## CH3OH* on Ir(211) at an acac precoverage of 1.6 nm⁻², 1.82 nm² cell, acac: acetylacetonate
RPBE//rev-vdW-DF2 results
remark: the same calculation in rev-vdW-DF2 missed its lab check on clean surfaces; the layer has a lower arrangement that the search missed; the search may have missed a lower arrangement of the layer; the clean surface's cell may differ in width
change in adsorption energy from the clean surface (positive if weaker): 0.03 eV

## atomic hydrogen adsorbed on the Mo(321) surface at a cyclopentadienyl precoverage of 2.4 nm⁻², cell cross-section 1.67 nm^2
rev-vdW-DF2 results
remark: this method missed its lab check on clean surfaces; the layer has a lower arrangement that the search missed; the clean surface's cell may differ in width
change in adsorption energy from the clean surface (positive if weaker): 0.07 eV

## HCO on the Ru(10-15) surface at a 2,3-dimethyl-1,3-butadiene precoverage of 1.2 molecules nm⁻², 1.69 nm² cell, dmbd: 2,3-dimethylbutadiene
r2SCAN+rVV10//rev-vdW-DF2 results
remark: the same calculation in rev-vdW-DF2 missed its lab check on clean surfaces; the clean surface's cell may differ in width
change in adsorption energy from the clean surface (positive if weaker): -0.06 eV

## atomic aluminum adsorbed on rhodium (111) with aluminum preadsorbed at 11.4 atoms/nm², cell cross-section 1.57 nm^2
rev-vdW-DF2 results
remark: this method missed its lab check on clean surfaces; the surface itself rearranges; the layer has a lower arrangement that the search missed; the search may have missed a lower arrangement of the layer; the clean surface's cell may differ in width
change in adsorption energy from the clean surface (positive if weaker): 0.23 eV

## adsorbed NbBr5 on the silicon-terminated (10-12) surface of NbSi2 already bearing 3.3 N(CH3)2 per square nanometer, cell cross-section 1.53 nm^2
RPBE//rev-vdW-DF2 results
remark: the same calculation in rev-vdW-DF2 missed its lab check on clean surfaces; the layer rearranges into a higher form than its reference, and a lower one may exist; it may split as it lands; an adsorbed state may be short-lived; the search may have missed a lower arrangement of the layer
change in adsorption energy from the clean surface (positive if weaker): 2.22 eV